Computed values

With DFT-r2SCAN, we obtain for Sc₂AlHf₂N₃ (P6₃/mmc) (remark: the magnetic order is undecided) a magnetic moment of 0.05 μB/atom.
With DFT-r2SCAN, we obtain for CuSn₄S₈ (F4̄3m) a magnetic moment of 0.00 μB/atom.
Calculations on Bi₄B₆O₁₅ (C2/c) with DFT-r2SCAN yield a bulk modulus of 135 GPa.
With r2SCAN+rVV10, we obtain for ZnTeF6 (R-3) a magnetic moment of 0.00 μB/atom.
With DFT-r2SCAN, we obtain for Y₈Sc₂₄ON₃₂ (P1) (spin-unpolarized) a formation energy of -2.07 eV/atom.
Calculations on Sr₂GdMoO₆ (P2₁/c) with DFT-r2SCAN yield a formation energy of -3.01 eV/atom.
With r2SCANh, we obtain for ordered Mg₀.₂₅Hg₀.₂₅Zn₀.₅Se (I4̄2m) a calculated least direct gap of 2.01 eV, a density of 5.56 g/cm³ and an energy above competing phases of 17 meV/atom.
Calculations on NdCo12B6 (R-3m) with DFT-r2SCAN yield an elongation of the equilibrium shape of 1, a flatness of the equilibrium shape of 1, a share of the equilibrium shape on its main form of face of 16 %, a mean surface energy of the equilibrium shape of 2.54 J/m², a formation energy of a 5 nm particle of -0.053 eV per atom and a sphericity of the equilibrium shape of 0.98.
Calculations on HgInAsTe (R3m) with DFT-HSE06 yield a calculated band gap of 0.00 eV.
Calculations on a (111̄)-oriented ordered BeCdSn₂Sb₀.₁₂₅P₃.₈₇₅ surface (P1) with DFT-r2SCAN (remark: may be polar) yield a surface energy of 0.81 J/m2.
With DFT-r2SCAN, we obtain for YZn₃Ga (I4mm) a shear modulus of 49 GPa and a Young's modulus of 124 GPa.
With HSE06+D3, we obtain for Li₂CaGeO₄ (I4̄2m) a magnetic moment of 0.00 μB/atom.